DFT results

At the r²SCAN level, the 8 O atoms (those within 4 Å of the defect) at an O vacancy (charge 0; the missing O was bonded to 1 In and 1 Ga; nearest metals In at 1.6 Å, Ga at 1.6 Å, In at 3.2 Å, Zn at 3.6 Å and Ga at 3.8 Å) in InGaZnO₄ (amorphous, low density, 4.75 g/cm³) (remark: not checked against measurements; a learned potential made the glass) shows a mean initial-state O 1s binding-energy shift (relative to the same atoms without the defect) of 0.00 eV.